Calculated properties

At the GGA-PBEsol level, Au-site Al impurity at the 60° dislocation (b = 1/2⟨110⟩) in Au (gold) (Fm3̄m, No. 225) (Burgers vector 1/2⟨110⟩, line along ⟨110⟩, glide plane (111), one defect per 8.7 Å of line) shows a nearest-neighbor distance of Al at the dislocation core of 2.67 Å, a q_Löwdin(Al) at the dislocation core of -0.88 e, a lowest-energy site to core center distance of 3.5 Å and an excess Voronoi volume of its most stable site in the clean dislocation core of -1.3 %. According to r²SCAN, interstitial Al in amorphous Ge₂As₃Se₅ (charge +3, mean over cells' lowest sites) (remark: this method missed its lab check; a learned potential made the glass; the guest binds to a flaw of the glass in some cells) has a separation of the aluminum atom from its closest neighbor of 2.40 Å.